Simulation summary

[rev-vdW-DF2] the reaction Mo(N(CH3)2)3* → Mo(N(CH3)2)2* + N(CH3)2* on Mo/Si-terminated tetragonal MoSi2(110) (remark: this method missed its lab check): ETS − EIS, with the adsorbed reactant as initial state = 0.87 eV
[r²SCAN ΔSCF on r²SCAN+rVV10 geometries] bare (110)-oriented surface of rutile-structured TiO2, O atom (in ClMoO2; bonded to Mo, and to Ti of the surface) of reacted MoO2Cl2 (split into ClMoO2 (on O and Ti) and Cl (on Ti)), 0.87 nm⁻² coverage (remark: its lab check passed, but had no case like this; other products may be lower): BE(O 1s) relative to E_vac of the surface prior to adsorption (single-line experimental calibration) = 536.94 eV, O 1s binding energy shift relative to the substrate peak = 0.88 eV, O 1s CLS in the initial-state approximation, relative to the substrate peak = 0.58 eV, final-state term of ΔEB(O 1s) relative to the substrate peak = 0.30 eV
[ωB97X-D3(BJ)] gaseous PMe2(SiMe3)⁺, doublet, cation of: dimethyl(trimethylsilyl)phosphine: zero point energy (ZPE) = 5.117 eV
[r²SCAN+rVV10] a-GeO2, reaction Ge-O + NH3 → Ge-NH2 + H-O of one molecule with one Ge-O bond, site selected for a low-lying product state, Ge–O distance 1.76 Å, first shell of 4 O for the attacked Ge and 2 Ge for the leaving O, Ge–O–Ge = 142° (remark: barely checked against measurements; a learned potential made the glass; probably about 0.2 eV too low, to judge by coupled cluster on molecules): saddle-point energy (isolated molecule + pristine glass taken as zero) = -0.10 eV, barrier height from the molecule's lowest-energy configuration adjacent to the bond = 0.59 eV
[HSE06 on r²SCAN geometries] amorphous ternary oxide containing indium and zinc in a mole ratio of 1 to 5, Zn atom (bonded to 3 O; 3.90 Å from the defect) at interstitial H (charge +1; as a hydroxyl; nearest metals Zn at 2.2 Å, Zn at 2.4 Å, Zn at 2.4 Å, Zn at 2.7 Å and In at 2.7 Å) (remark: such values missed their lab check; a learned potential made the glass; includes a lasting rearrangement of the glass): ⁶⁷Zn C_Q = 52.1 MHz
[TASK on r²SCAN+rVV10 geometries] polar Pca2_1 ZrO2(001) slab between the N faces of two WN(0001) electrodes shorted together, 8 cation monolayers, single-domain state, abrupt contacts to NiAs-type WN strained onto the film, P defined relative to centrosymmetric cubic fluorite (remark: not checked against measurements; the electrode is strained by up to 6.8%; an electrode reconstructed): through-thickness electric field in the film (positive along P, negative against it) = 12.9 MV/cm
[DFT (r2SCAN)] non-crystalline In–Ga–Zn oxide with [In]:[Ga]:[Zn] = 1:4:1, O atom (of a hydroxyl; neighbours Ga at 1.98 Å (which has 5 O), In at 2.29 Å (6 O); H at 0.966 Å; 0.97 Å from the defect) at interstitial H (charge -1; as a hydroxyl; nearest metals Ga at 2.4 Å, Ga at 2.4 Å, Ga at 2.5 Å, In at 2.6 Å and Ga at 2.8 Å) (remark: not checked against measurements; a learned potential made the glass; metals trap two of the electrons, and in HSE06 such forms are almost never as stable as charge +1; includes a lasting rearrangement of the glass; without the cell's charged background, about 0.2 eV higher per unit of positive charge; with the core hole its sign may differ): initial-state O 1s core-level binding energy shift relative to the O average in the defect-free film = 0.35 eV, O 1s BE shift (initial state only, same atom, defective minus pristine) = 0.26 eV
[DFT (r2SCAN)] zinc-blende GaAs [F-43m], Ga on As's site next to Zn on Ga's site, in its lowest form at each charge (remark: the spin is unsure; one charge would lose its carrier to a band): (0/+) defect level above the top of the valence band = -0.04 eV, rate of change with pressure of ET − EV for the (+1/0) level = -6 meV/GPa, ∂(E_CBM − ε(+1/0))/∂P = 117 meV/GPa
[harmonic transition-state theory on RPBE//rev-vdW-DF2] dissociation of adsorbed SiH2I2 into adsorbed SiH2I and adsorbed I on the Si-terminated (10-12) surface of TaSi2 precovered with 6.5 I per nm², 1.53 nm² surface supercell (remark: the surface itself rearranges; the layer rearranges into a higher form than its reference, and a lower one may exist; the barrier may be far too high, as the path may not begin at the reactant's lowest pose; the search may have missed a lower arrangement of the layer): log10 of the reverse rate coefficient in s⁻¹ per surface site at 300 °C, for unit coverages of the reacting species = 7.7
[optB88-vdW//rev-vdW-DF2] SiH3N(CH3)2 adsorbed on Ni-terminated δ-Ni2Si(100) (axes b < a < c) precovered with 3.8 N(CH3)2 per nm², 1.05 nm² surface supercell (remark: the same calculation in rev-vdW-DF2 missed its lab check on clean surfaces; the surface itself rearranges; the layer rearranges into a higher form than its reference, and a lower one may exist; an adsorbed state may be short-lived; it may split as it lands): ΔE_ads relative to the clean surface (positive = weaker adsorption) = 0.73 eV
[harmonic transition-state theory on RPBE//rev-vdW-DF2] reaction AlH3(N(CH3)3)* → AlH3* + N(CH3)3* on Al/Sc-terminated Al3Sc(111) precovered with 5.2 I per nm², 1.16 nm² surface supercell (remark: the layer rearranges into a higher form than its reference, and a lower one may exist; no saddle was found on the path; may be too fast, as any rise to the separated fragments isn't counted; the reactant is unbound in this method, so this means little): log10 of the forward rate constant in s⁻¹ at 200 °C = 7.7, log10 of the forward rate constant in s⁻¹ at 300 °C = 8.9, log10 of the forward rate constant in s⁻¹ at 400 °C = 9.8
[DFT (r2SCAN)] zincblende indium monophosphide, complex formed by Cd on the In site and P on the In site, charge +1, Cs symmetry, local vibrational mode: the 3rd highest of 9 found about its light atoms (remark: further local modes may be missing): fraction of the mode's kinetic energy localized on the defect's P atom = 0.59, maximum single-atom fractional contribution to the kinetic energy of the mode among the 3 phosphorus atoms 2.27 Å from the defect's phosphorus atom = 0.12, proportion of the mode's vibrational kinetic energy localised on one P neighbour 2.27 Å from the P of the defect (2nd highest of 3 such neighbours) = 0.11, proportion of the vibrational mode's kinetic energy localised on one phosphorus atom 2.23 Å from the defect's phosphorus = 0.05, 3rd largest fractional contribution to the kinetic energy of the mode among the 3 phosphorus atoms 2.27 Å from the defect's phosphorus atom = 0.04, displacement angle θ relative to ⟨110⟩ (defect P) = 5 degrees